DFT results

Within PBE+D3(BJ), NbPtS₄ (P2/m, no. 10) (P = 0.5 GPa) is found to have a lattice constant a of 5.380 Å, a b lattice parameter of 3.488 Å, a unit-cell edge length c of 5.932 Å, a density of 6.210 g/cm³, an average nearest-neighbor distance ⟨d_NN⟩ of 2.421 Å and a minimum distance from Nb to its nearest neighbors of 2.438 Å.